Computed values

Calculations on RuNi2Pt2Pd in #123 with PET-OMat-S (machine-learned potential) yield a lowest zone-centre optic mode frequency (negative when imaginary) of 76.03 1/cm.